First-principles data

| formula | symmetry | system | theory | remark | result |
|---|---|---|---|---|---|
| tungsten | Im-3m | palladium replacing tungsten at the 71-degree mixed (1/2)⟨111⟩ dislocation, b = 1/2⟨111⟩, line direction ⟨111⟩, slip plane (110), defect spacing of 8.2 Å along the line | RPBE on PBEsol geometries | the same calculation in r2SCAN missed its lab check | dislocation binding energy E_b (E_b > 0 means attraction) 0.99 eV |
| prereaction complex for gas-phase formation of PtH(NH2)Cl2(CO) from PtCl2(CO) and NH3 by oxidative addition (OA) | - | calculated as a singlet | ωB97M-V//ωB97X-D3(BJ) | not checked against measurements | enthalpy relative to the separated reactants at 298 K -205.4 kJ mol⁻¹ |
| HF-assisted hydrolysis of the Si–F bond in SiH3-F in aqueous solution | - | 3 additional explicit water molecules, 1 M etchant, associative mechanism | ωB97M-V/SMD//B3LYP-D4 | this method missed its lab check | Gibbs free energy of the reactant complex relative to the separated reactants at 25 °C 25.8 kJ mol⁻¹; Gibbs energy of the addition intermediate at 25 °C measured from the isolated reactants 22.6 kJ mol⁻¹; Gibbs energy change from the separated reactants to transition state 2 (Si–F bond scission accompanied by 5 hydrogen transfers) at 25 °C 63.6 kJ mol⁻¹; ΔG(separated reactants → product complex) at 25 °C 48.6 kJ mol⁻¹ |
| adsorbate-free Co(0001) | - | Cl atom (in Cl2Si; bonded to Si; one of 2 alike) of reacted SiCl4 (split into Cl2Si (on Co) and 2 × Cl (on Co)), adsorbed at a surface density of 1.19 × 10¹⁴ per cm² | PBEsol ΔSCF on r2SCAN+rVV10 geometries | its lab check passed, but had no case like this; other products may be lower | BE(Cl 2p3/2) relative to the Fermi edge with single-line experimental calibration 198.92 eV |
| gaseous AlHF | - | name: fluorohydridoaluminium | ωB97X-D3(BJ) | - | ZPE correction 0.200 eV |
| Cl_Ti at the (101) twin boundary in C54 TiSi2 | - | one solute atom per 0.80 nm², Miller indices for the setting with short a, intermediate b and long c | DFT-PBEsol | not checked against measurements; a lower, rearranged form isn't counted | Rice-Wang ΔW_sep per solute, most favorable free-surface site on either side of the fracture (< 0 embrittling) -4.85 eV |
| m-hafnium oxide | - | nitrogen-titanium pair (N_i–Ti_Hf), ground-state configuration in each charge state | DD-r2SCAN | not checked against measurements | charge-state transition level (+1/-1) referenced to the VBM 3.09 eV; shift per unit pressure of the (+1/-1) defect level measured from the valence band edge, E_T − E_V 28 meV/GPa; pressure derivative of the (+1/-1) level depth below the conduction-band minimum -20 meV/GPa |
| Ta(110) with 3.3 Br per nm² on its terrace | - | etch step *TaBr3 + *Br → TaBr4(g) (the Ta is an adatom, and takes Br from the terrace), 1.23 nm² cell | transition-state theory on r2SCAN+rVV10 | not checked against measurements; a lower path may exist; a structure isn't fully relaxed; its electronic state is in doubt; the products lie above the transition state; the saddle may be that of another motion | log10 k for crossing the barrier at 25 °C (k in s⁻¹) 0.3; log10 k for crossing the barrier at 250 °C (k in s⁻¹) 5.7; log10 k for crossing the barrier at 600 °C (k in s⁻¹) 8.6 |
| S vacancy near the h-BN/monolayer MoS2 interface | - | 1.5 Å into the monolayer MoS2 from interface 1, total charge +1, reaction: H in the S vacancy → the vacancy + H on a nearby anion | HSE06+D3(BJ) + transition-state theory with a kT/h prefactor | one path at one site in one model; may include a change elsewhere in the stack; not checked against measurements | base-10 logarithm of the zero-point-corrected forward rate in s⁻¹ at 125 °C -9.2; base-10 logarithm of the zero-point-corrected forward rate in s⁻¹ at 400 °C 0.1; base-10 logarithm of the reverse rate constant (s⁻¹) including zero-point energy at 125 °C -0.6; base-10 logarithm of the reverse rate constant (s⁻¹) including zero-point energy at 400 °C 5.1 |
| AlH2(ads) → AlH(ads) + H(ads) on CoAl(110) with mixed Al/Co termination | - | - | optB88-vdW//rev-vdW-DF2 | this method puts whole depositions too far uphill | energy change of the surface reaction, each species adsorbed on its own -0.09 eV |
| non-crystalline InGaZnO4 | - | O atom (bonded to 1 In, 1 Ga and 1 Zn; 3.06 Å from the defect) at interstitial H (charge +1; as a hydroxyl; nearest metals Zn at 2.3 Å, Zn at 2.3 Å, Zn at 2.6 Å, Zn at 2.6 Å and In at 2.8 Å) | LAK on r2SCAN geometries | such values missed their lab check; a learned potential made the glass | ¹⁷O quadrupole coupling constant (C_Q) 3.46 MHz |
| gaseous Rh(acac)(chd)⁻ | - | doublet, anion of: (acetylacetonato)(1,3-cyclohexadiene)rhodium | ωB97X-D3(BJ) | - | ZPE correction 6.405 eV |
| BH2OCH(CH2N(CH3)2)(CH3)(ads) on Ni(111) | - | - | r2SCAN+rVV10//rev-vdW-DF2 | the same calculation in rev-vdW-DF2 missed its lab check on binding energies | G_ads (harmonic), 10 Pa, 200 °C -0.81 eV; G_ads (harmonic), 10 Pa, 300 °C -0.53 eV; G_ads (harmonic), 10 Pa, 400 °C -0.25 eV |
| clean molybdenum (110) surface | - | reaction SiMe3Cl → C3H8ClSi* + H* (by C-H scission; SiMe3Cl = chlorotrimethylsilane), 1.12 nm² supercell | r2SCAN+rVV10 | - | Bader charge of the reacting Mo atom at the transition state 0.22 e; Bader charge of the reacting C atom at the transition state -1.04 e; Bader charge of the reacting H atom at the transition state -0.15 e |
| the aqueous cleavage of the Si-N bond of Si(NH2)2F-NHSiH3 (a cluster model of silicon nitride) by NH2O⁻ | - | 3 further explicit waters, etchant at 1 mol/L, associative path | r2SCAN-D4/SMD//B3LYP-D4 | this method missed its lab check | Gibbs free energy of the reactant complex relative to the separated reactants at 25 °C 14.2 kJ mol⁻¹; activation free energy from the separated reactants to the first transition state (Si–O bond formation) at 25 °C 43.3 kJ mol⁻¹; free energy of intermediate 1 (adduct) at 25 °C with respect to the separated reactants -16.0 kJ mol⁻¹; G(TS2) − G(separated reactants) for H transfer at 25 °C -7.7 kJ mol⁻¹; Gibbs energy ΔG of the 2nd intermediate (addition complex) relative to the infinitely separated reactants at 25 °C -20.0 kJ mol⁻¹; Gibbs free energy of TS3 (Si-O bond formation) relative to the separated reactants at 25 °C 34.1 kJ mol⁻¹ |
| insertion reaction PtCl2(CO)2 + SiH2 → Pt(SiH2Cl)Cl(CO)2 in the gas phase | - | - | collision theory for hard spheres 5 Å across | not checked against measurements; no saddle was found, and the real rate may be far lower; may be far slower at low pressure | log10 of an upper bound on the high-pressure-limit rate coefficient in cm³ molecule⁻¹ s⁻¹ at 100 °C -9.4; log10 of an upper bound on the high-pressure-limit rate coefficient in cm³ molecule⁻¹ s⁻¹ at 200 °C -9.3; log10 of an upper bound on the high-pressure-limit rate coefficient in cm³ molecule⁻¹ s⁻¹ at 300 °C -9.3; log10 of an upper bound on the high-pressure-limit rate coefficient in cm³ molecule⁻¹ s⁻¹ at 400 °C -9.2 |
| amorphous In-Ga-Zn-O (In:Ga:Zn = 4:2:3) | - | O atom (bonded to 2 In and 2 Zn at 1.93 to 2.47 Å), defect-free, melt-quenched sample 6 | DFT-r2SCAN | such values missed their lab check; a learned potential made the glass | ¹⁷O quadrupole coupling constant (C_Q) 4.22 MHz; EFG asymmetry parameter η 0.49 |
| Si-N bond scission by aqueous H3PO4 in Si(NH2)2F-NHSiH3 (a model cluster for Si3N4) | - | 3 additional explicit water molecules, 1 M etchant, associative mechanism | r2SCAN-D4/SMD//B3LYP-D4 | this method missed its lab check | Gibbs free energy of the reactant complex relative to the separated reactants at 25 °C -1.2 kJ mol⁻¹; activation free energy from the separated reactants to the first transition state (Si–O bond formation) at 25 °C 5.3 kJ mol⁻¹; free energy of intermediate 1 (adduct) at 25 °C with respect to the separated reactants -41.8 kJ mol⁻¹; ΔG‡ of TS2 (2 H transfers) measured from the separated reactants at 25 °C -33.1 kJ mol⁻¹; Gibbs energy ΔG of the 2nd intermediate (addition complex) relative to the infinitely separated reactants at 25 °C -63.7 kJ mol⁻¹; Gibbs free energy of TS3 (Si-O bond formation) relative to the separated reactants at 25 °C -37.3 kJ mol⁻¹ |
| amorphous In-Ga-Zn-O (In:Ga:Zn = 3:2:1) | - | H atom (of a hydroxyl; nearest O at 0.967 and 2.72 Å; its O has Ga at 1.91 Å (which has 5 O), In at 2.24 Å (6 O)) at an O vacancy holding two H (charge +2; as one H on metal and a hydroxyl; the missing O was bonded to 2 In and 1 Zn; nearest metals In at 1.9 Å, Zn at 2.3 Å, In at 2.6 Å, Ga at 2.9 Å and Ga at 3.3 Å) | DFT-r2SCAN | such values missed their lab check, which had only other elements; a learned potential made the glass | nuclear quadrupole coupling constant C_Q of ²H 0.300 MHz; EFG asymmetry parameter η 0.06 |
| TiB2 | P6/mmm | H migration by the interstitial mechanism, no tunneling, in the fastest direction, within the (001) plane | r2SCAN+rVV10 + harmonic transition-state theory on rescaled r2SCAN geometries and vibrations | not checked against measurements | base-10 logarithm of the diffusivity D (m²/s) at 100 °C -14.3; base-10 logarithm of the diffusivity D (m²/s) at 400 °C -11.0; base-10 logarithm of the diffusivity D (m²/s) at 800 °C -9.5; diffusion activation energy Q (from the slope of the Arrhenius plot at 400 °C) 0.55 eV; log₁₀ of the diffusivity prefactor in m²/s at 400 °C -6.9 |
| gas-phase dissociative electron attachment e⁻ + Mg(NH2)(NEt2) → Mg(NH2) + NEt2⁻ | - | - | r2SCAN-D4//ωB97X-D3(BJ) | not checked against measurements | thermochemical threshold at 0 K 2.17 eV |
| the reaction Ru(acac)3(g) + Al(CH3)3(g) → RuAl(s) + Hacac(g) + 3/2 CH3CCC(CH3)O(g) + CH3CHO(g) + 3/2 CO(g) + 1/2 H2(g) + 2 CH4(g) | - | Hacac: acetylacetone (enol), acac: acetylacetonate | ωB97M(2) with measured sublimation enthalpies and rev-vdW-DF2's formation energy of the solid | the same calculation in ωB97M-V missed its lab check | reaction enthalpy at 298 K 2.09 eV |
| a free-standing (010) film of 4 cation layers cut from monoclinic (P21/c) Hf0.5Zr0.5O2 | - | Hf and Zr in alternate planes, bare | r2SCAN+rVV10 | this method missed its lab check; the film left that phase as it relaxed, and what it became depends on the search | surface relaxation of the metal-layer spacing d_1,2 compared with the bulk crystal (first layer outermost, mean of both surfaces) -7.8 %; surface relaxation of the metal-layer spacing d_2,3 compared with the bulk crystal (first layer outermost, mean of both surfaces) 5.0 % |
| Ru(0001)-p(2×2)-O (θ = 1/4, hcp sites) | - | Cl atom (in ClHSi; bonded to Si, and to Ru of the surface) of reacted SiH3Cl (split into ClHSi (on O and Ru) and 2 × H (on Ru)), adsorbed at a surface density of 0.99 × 10¹⁴ per cm² | r2SCAN on r2SCAN+rVV10 geometries | other products may be lower | Cl Bader charge (ground state) -0.66 e; Q_Bader of Cl (final state, incl. core-hole charge) -0.06 e; increase in the adsorbate's Bader electron population with the core hole (an overestimate of the charge transfer) 0.60 |